Simulation summary

r2SCAN with semicore states run on amorphous indium gallium zinc oxide with an atomic ratio of In:Ga:Zn = 3:2:1, In atom (bonded to 6 O at 2.12 to 2.23 Å), defect-free, quenched sample 5 (remark: such values missed their lab check, which had only other elements; a learned potential made the glass) finished: C_Q(¹¹⁵In) = 153 MHz
DFT-r2SCAN run on amorphous In-Ga mixed oxide with a molar In-to-Ga ratio of 2:1, In atom (neighbours O at 2.11, 2.20, 2.38, 2.39, 2.48 and 2.60 Å; H at 1.75 Å; nearest metal In at 3.06 Å; 1.75 Å from the defect) at interstitial H (charge -1; as H on metal; nearest metals In at 1.7 Å, Ga at 2.6 Å, In at 2.8 Å, In at 3.0 Å and In at 3.4 Å) (remark: such values missed their lab check, which had only other elements; a learned potential made the glass; usually not the lowest form at this charge; includes a lasting rearrangement of the glass) finished: C_Q(¹¹⁵In) = -346 MHz, quadrupolar asymmetry = 0.85
DFT-r2SCAN run on amorphous In-Zn mixed oxide with a molar In-to-Zn ratio of 5:1, In atom (bonded to 5 O; 2.85 Å from the defect) at an O vacancy holding one H (charge -1; as H on metal; the missing O was bonded to 3 In; nearest metals In at 1.7 Å, In at 2.0 Å, In at 2.3 Å, In at 2.9 Å and Zn at 3.4 Å) (remark: such values missed their lab check, which had only other elements; a learned potential made the glass; the structure isn't a minimum in HSE06; it may ionize in a larger cell; metals trap two of the electrons, and in HSE06 such forms are almost never as stable as charge +1) finished: C_Q(¹¹⁵In) = -167 MHz, quadrupolar asymmetry = 0.34
HSE06 on r2SCAN geometries run on amorphous In-Zn oxide (In:Zn = 2:1), In atom (with a share of the trapped electrons; neighbours O at 2.14, 2.16, 2.21 and 2.26 Å; nearest metal In at 3.22 Å; 2.03 Å from the defect) at an O vacancy with one H 4.4 Å away (charge -1; as H on metal; the missing O was bonded to 2 In and 2 Zn; the metals nearest to the vacant site are In at 1.8 Å, In at 2.0 Å, Zn at 2.2 Å, Zn at 3.2 Å and In at 3.5 Å) (remark: such values missed their lab check, which had only other elements; a learned potential made the glass; the structure isn't a minimum in HSE06; it may ionize in a larger cell; metals trap two of the electrons, and in HSE06 such forms are almost never as stable as charge +1) finished: C_Q(¹¹⁵In) = 216 MHz, quadrupolar asymmetry = 0.79
HSE06 on r2SCAN geometries run on amorphous form of In2O3, In atom (bonded to 5 O and 1 H; to 5 O without the defect; 2.00 Å from the defect) at interstitial H (charge -1; as H on metal; nearest metals In at 1.8 Å, In at 2.0 Å, In at 3.1 Å, In at 3.2 Å and In at 3.2 Å) (remark: such values missed their lab check, which had only other elements; a learned potential made the glass; usually not the lowest form at this charge; the sign means little, as η is near 1) finished: C_Q(¹¹⁵In) = -126 MHz
LAK on r2SCAN geometries run on amorphous In-Ga mixed oxide with a molar In-to-Ga ratio of 1:2, In atom (with a share of the trapped electrons; neighbours O at 2.08, 2.30, 2.33, 2.39 and 2.41 Å; nearest metal In at 2.92 Å; 2.48 Å from the defect) at interstitial H (charge -1; as a hydroxyl; nearest metals In at 2.5 Å, In at 2.5 Å, In at 2.5 Å, Ga at 2.9 Å and Ga at 3.1 Å) (remark: such values missed their lab check, which had only other elements; a learned potential made the glass; metals trap two of the electrons, and in HSE06 such forms are almost never as stable as charge +1; includes a lasting rearrangement of the glass) finished: C_Q(¹¹⁵In) = -445 MHz, quadrupolar asymmetry = 0.29